DFT results

indium sulfide (InS) (#194)
functional: r2SCAN+rVV10
net moment: 0.00 μB per atom

Mn₂CoGa intermetallic (#44)
functional: r²SCAN
shear modulus: 78 GPa
Young's modulus: 190 GPa

Bi7Ta3O18 (P1), neutral O vacancy, O-rich
functional: r²SCAN
defect formation energy: 3.12 eV

Al2Si2O7 (Pnma)
functional: r²SCAN
computed band gap: 5.71 eV

strontium uranium nitride (Sr₃U₂N₆) (#12)
functional: DD-r2SCANH with spin-orbit coupling
computed band gap: 2.31 eV

IrCu₂Zn intermetallic (#12), (131) slab
functional: r²SCAN
surface energy: 1.64 J/m²

AlLaCaSiTe₂ (#166)
functional: r2SCAN+rVV10
net moment: 0.00 μB per atom

W₂₄AsN₄₇ (#1)
functional: r2SCANh
energy of formation: -0.22 eV per atom

IrO2 (Pa-3), (111) surface
functional: the study of adsorption in BEEF-vdW (on RPBE's structures)
spread of the adsorption energy of H over BEEF-vdW's ensemble: 0.16 eV
spread of the adsorption energy of S over BEEF-vdW's ensemble: 0.18 eV
spread of the adsorption energy of H less that of S over BEEF-vdW's ensemble: 0.15 eV

BiCu16Ga8Al7Te32 (P-4), (101) surface
functional: r²SCAN
surface energy: 0.37 J/m²

Ti₈Co₁₇Al₇ intermetallic (#225)
functional: r²SCAN
bulk modulus: 182 GPa

manganese molybdenum nitride (Mn₄MoN₅) (#194)
functional: r²SCAN
largest atomic moment: 3.51 μB
magnetisation: 0.00 T
size of the spin polarisation at Fermi level: 0.00 %
lead of parallel spins over the best other order: -159 meV per magnetic atom

thallium osmium oxide (Tl₂OsO₅) (#62)
functional: r²SCAN
energy of formation: -0.97 eV per atom

CaCdAsO₅H (#19)
functional: HSE06
computed least direct gap: 4.41 eV

Mg5Tc2N8 (P1)
functional: r²SCAN
density: 3.50 g/cm³
cohesive energy: 4.58 eV/atom

CsTa3O6 (P63/mcm)
functional: r²SCAN
density: 7.47 g/cm³
energy above competing phases: 146 meV/atom
cohesive energy: 6.79 eV/atom

BiGaO3 (Cmc21)
functional: r²SCAN
shear modulus: 53 GPa
Young's modulus: 135 GPa

GaTeI (#14)
functional: r2SCAN+D4
barrier to sliding: 4.83 meV/Å²

ScAl intermetallic (#221), neutral scandium vacancy defect (Vac(Sc))
functional: GGA-PBEsol
change of the net moment by a vacancy: -0.89 μB

Ca₃NaSiS₃(011) (#50)
functional: r²SCAN
surface energy: 0.55 J/m²

lithium iron nickel boride (Li₂Fe₃Ni₁₈B₆) (#166), (0001) slab
functional: RPBE
adsorption energy of H by RPBE: -0.52 eV
adsorption energy of OH by RPBE: -0.44 eV
adsorption energy of H less that of OH by RPBE: -0.07 eV

ordered Mg₀.₅Cd₀.₅Te (#65)
functional: r²SCAN
volume: 36.2 Å³ per atom

TiFeNi₄Al₂ intermetallic (#123), (100) slab
functional: r²SCAN
surface energy: 1.91 J/m²

molybdenum carbide (Mo₂C) (#141)
functional: r²SCAN
volume: 12.3 Å³ per atom